Calculations on the reaction N-H* + Si2Cl6 → N-SiCl3* + SiHCl3 on a-Si<sub>3</sub>N<sub>4</sub> with an areal density of 4.3 per nm² for NH<sub>2</sub> and 4.3 per nm² for NH (1.16 nm² cell) with r2SCAN+rVV10 (remark: its edge-sharing tetrahedra may be unusually reactive; one patch of a glass that a learned potential made; the slab has a lower form) yield a length of the new Si-N bond in the product of 1.68 Å.